Computed values

monoclinic TaNbW₂Se₇Te in Cm, #8 | LDA | volume: 20.6 Å³ per atom